crystal & symmetry & system & method & remark & result \\
\hline
Ta₂MoGa intermetallic & #225 & - & r2SCAN meta-GGA & - & mean atomic volume 16.5 Å³ per atom \\
platinum nickel silicide (PtNi₃Si₄) & #6 & - & DFT-LDA & - & density of states within about 0.2 eV of the Fermi energy 0.271 states/eV per atom \\
Ge₅Si & #156 & under biaxial strain of -2% in the (0001) plane & PET-MAD-S 1.6 (machine-learned potential) & - & mean atomic volume 21.7 Å³ per atom \\
BaAl₄ intermetallic & #139 & - & BLYP & - & mean atomic volume 25.6 Å³ per atom \\
Re₃Fe₃Pt₂ intermetallic & #38 & uniaxially strained by -4.5% along [001], zero transverse strain & DFT (PBE) & - & density of states within about 0.2 eV of the Fermi energy 0.734 states/eV per atom; DOS spin polarization near EF 41.17 %; largest local magnetic moment (spin contribution) 1.857 μB \\
Fe2Si3 & P-4c2 & - & DFT (PBEsol) & - & mean atomic volume 11.7 Å³ per atom \\
calcium titanium vanadium oxide (Ca₂TiVO₆) & #123 & - & DFT (PBEsol) & - & mean atomic volume 11.0 Å³ per atom \\
Mo₃SSe₃Te₂ & - & isolated sheet, -0.5% equibiaxial in-plane strain & HSE06@PBE & doubtful & ionization potential (IP) 5.31 eV \\
1T-platinum diselenide & - & +0.75% shear, axes [1-100] and [0001] & rev-vdW-DF2 & without LO-TO splitting & highest Γ-point phonon frequency 220 cm-1 \\
Sc₂Pd₃Al₃ intermetallic & #115 & - & MACE-MPA-0 (machine-learned potential) & - & c44 43.36 GPa \\
ordered Ta₀.₂Nb₀.₈C & #12 & - & DFT (PBEsol) & - & mean atomic volume 11.0 Å³ per atom \\
magnesium cadmium mercury telluride (MgCd₃Hg₃Te₇) & #160 & - & PET-OMat-S (machine-learned potential) & - & formation enthalpy -0.39 eV atom⁻¹ \\